DFT results

Formula & Symmetry & Case & Method & Calculated Eg (direct) [eV] \\
\hline
Au6CdZrSe6 & R3 & +1.5% biaxial strain in (0001), no Poisson relaxation & HSE06 hybrid DFT & 1.404 \\